- Ta3AlC in Pm-3m: rev-vdW-DF2 electronic density of states near the Fermi level (within about 0.2 eV) 1.362 states/eV per atom, Hill shear modulus 7.09 GPa, VRH-averaged elastic modulus E 21.04 GPa, C<sub>11</sub> 227.8 GPa, C<sub>12</sub> 206.1 GPa, C<sub>44</sub> 5.29 GPa
- rhombohedral ordered Nb<sub>0.5</sub>Ta<sub>0.5</sub>C in No. 166, with the lattice vectors of ZrTaC<sub>2</sub>: LAK electronic density of states near the Fermi level (within about 0.2 eV) 0.345 states/eV per atom, average Fermi velocity 7.453 10⁵ m/s